Within r²SCAN, Sr$_{12}$RhAu$_6$ in #148 is found to have a states at the Fermi level per eV per atom of its element (Sr 4d) of 0.44, a states at the Fermi level per eV per atom of its element (Rh 4d) of 0.092 and a states at the Fermi level per eV per atom of its element (Au 5d) of 0.019.

Within r²SCAN, Sc$_2$AlGe$_2$ in #127 is found to have a mean Bader basin volume (Sc) of 11.8 Å³, a mean Bader basin volume (Al) of 14.6 Å³ and a mean Bader basin volume (Ge) of 26.3 Å³.

Within r²SCAN+U, Ca$_4$Ti$_4$O$_{11}$ in #6 is found to have an electron effective mass of 1.50 electron masses.

Within r²SCAN, RbCaZnF6 in Imma is found to have a quadrupole coupling size (Ca) of 4.98 MHz, a highest NQR line (Ca) of 1.06 MHz, a field gradient Vzz (Zn) of -8.58 ×10²¹ V/m², a field gradient's asymmetry (Zn) of 0.03, a quadrupole coupling size (Zn) of 25.3 MHz and a highest NQR line (Zn) of 7.59 MHz.

Sc$_2$RhAl in #123 was studied in r²SCAN, where its nearest neighbours (Sc–Rh) equals 2.79 Å and its nearest neighbours (Sc–Al) equals 2.92 Å.

MgTa$_6$C$_3$S$_6$ in #12 was studied in r²SCAN, where its absorption of a small sphere in water (400 to 700 nm) equals 13 μm²/μm³ and its absorption of a small sphere in water (700 to 1350 nm) equals 13 μm²/μm³.

Hf$_2$ZrS$_6$ in #12 was studied in r²SCAN+rVV10, where its quadrupole coupling size (Zr) equals 2.79 MHz and its highest NQR line (Zr) equals 0.825 MHz.

Ca2PdSi in P21/m was studied in r²SCAN, where its width of hyperbolic range equals 0.08 eV and its mean interband ε2 from 800 to 2500 nm equals 20.

Within r²SCAN+rVV10, KTlCaCl$_6$ in #163 is found to have a nearest neighbours (Tl–Cl) of 2.61 Å, a nearest neighbours (Ca–Cl) of 2.73 Å and a nearest neighbours (K–Cl) of 3.09 Å.

Within r²SCAN+U, Ba$_3$ScMo$_2$O$_9$ in #8 is found to have a distance to the next valence band of its spin of 0.13 eV.

KPdAsS$_4$ in #140 was studied in r²SCAN, where its r2SCAN gap without the coupling equals 1.53 eV.

Within HSE06, C$_4$H$_2$N$_4$S$_4$ in #15 is found to have a calculated band gap of 4.33 eV.

Hf$_2$AuC in #194 was studied in r²SCAN, where its states at Fermi level with spin-orbit coupling equals 0.68 per eV per atom.

Y$_3$Cu$_2$In$_3$ in #189 was studied in r²SCAN, where its width of hyperbolic range equals 0.00 eV and its mean interband ε2 from 800 to 2500 nm equals 27.

MgCr$_2$O$_7$ in #4 was studied in HSE06, where its calculated band gap equals 3.67 eV.

InS in #187 was studied in r²SCAN + spin-orbit coupling, where its valence spin splitting equals 0.00 meV and its conduction spin splitting equals 0.00 meV.

Within r²SCAN, Ca$_5$AuSi$_2$ in #140 is found to have a plasma frequency of 2.20 eV, a rms Fermi velocity of 3.22 ×10⁵ m/s, a resistivity times mean free path of 33.8 ×10⁻¹⁶ Ω m², a lowest plasma frequency of 2.03 eV, a highest plasma frequency of 2.28 eV and a resistivity times mean free path along best axis of 32.2 ×10⁻¹⁶ Ω m².

Within r²SCAN, ZnAl$_2$S$_4$ in #82 is found to have a distance to the next valence band of 0.00 eV.

Within HSE06, AuPS$_2$ in #8 is found to have a calculated band gap of 0.99 eV.

C$_{12}$H$_{14}$I$_2$N$_2$ in #14 was studied in r²SCAN+rVV10 shifted to the HSE06 gap, where its refractive index at long wavelengths equals 1.97, its electronic permittivity equals 3.88, its refractive index at 589 nm equals 2.59, its birefringence at long wavelengths equals 0.174, its birefringence at 589 nm equals 0.903 and its onset of direct absorption at 1 per μm equals 1.97 eV.

Hf$_2$SbSe$_2$ in #166 was studied in r²SCAN+rVV10, where its calculated band gap equals 0.00 eV.

MnPd$_{12}$Sb$_3$ in #123 was studied in r²SCAN, where its states at the Fermi level equals 0.28 per eV per atom.

Within r²SCAN, Ti$_6$CrBi$_2$ in #189 (remark: With all its spins parallel, the crystal lies 56 meV per spin above this order in r2SCAN, which is far more than in the model. So its spins don't follow the model, and none of these values can be relied on) is found to have a mean spins with what they induce (Cr) of 1.34 μB.

Cs$_5$Cu$_3$I$_2$Cl$_6$ in #63 was studied in r²SCAN+rVV10, where its electron effective mass equals 0.41 electron masses.

Ti$_2$Ni$_9$Al in #123 was studied in r²SCAN, where its states at the Fermi level per eV per atom of its element (Ti 3d) equals 0.11, its states at the Fermi level per eV per atom of its element (Ni 3d) equals 0.51 and its states at the Fermi level per eV per atom of its element (Al 3p) equals 0.061.

Within r²SCAN, Lu$_2$NS in #194 is found to have a volume of 16.2 Å³ per atom.

Sr3Pd2Al4 in C2/m was studied in r²SCAN, where its states at the Fermi level per eV per atom of its element (Sr 4d) equals 0.52, its states at the Fermi level per eV per atom of its element (Pd 4d) equals 0.16 and its states at the Fermi level per eV per atom of its element (Al 3p) equals 0.64.

Li2PuTiF8 in I-4 was studied in r²SCAN+U, where its magnetisation equals 0.50 T.

CaIr2AlSi in P4/nmm was studied in r²SCAN, where its states at the Fermi level equals 0.30 per eV per atom.

Within r²SCAN, Ca$_2$NiSn$_6$ in #38 is found to have a plasma frequency of 4.54 eV, a rms Fermi velocity of 7.04 ×10⁵ m/s, a resistivity times mean free path of 18.2 ×10⁻¹⁶ Ω m², a lowest plasma frequency of 2.11 eV, a highest plasma frequency of 5.53 eV and a resistivity times mean free path along best axis of 12.8 ×10⁻¹⁶ Ω m².

Within r²SCAN, CaSc$_3$Al$_8$ in #156 is found to have a reflectance (450 nm) of 54 %, a reflectance (550 nm) of 57 %, a reflectance (633 nm) of 58 % and a reflectance (650 nm) of 58 %.

CuAgZn$_6$ in #123 was studied in r²SCAN, where its mean Bader charge (Cu) equals -0.20 e, its mean Bader charge (Ag) equals -0.34 e and its mean Bader charge (Zn) equals 0.09 e.